Computed values

At the r2SCAN+U level, UGeO4 (I41/a) shows an elastic tensor component C11 of 305 GPa, an elastic tensor component C12 of 171 GPa, an elastic tensor component C13 of 129 GPa, an elastic tensor component C33 of 256 GPa, an elastic tensor component C44 of 68.9 GPa and an elastic tensor component C66 of 92.1 GPa.

At the DFT (r2SCAN) level, Rh2NbGa (P4/mmm) shows an elastic tensor component C11 of 381 GPa, an elastic tensor component C12 of 131 GPa, an elastic tensor component C13 of 176 GPa, an elastic tensor component C33 of 340 GPa, an elastic tensor component C44 of 123 GPa and an elastic tensor component C66 of 79.0 GPa.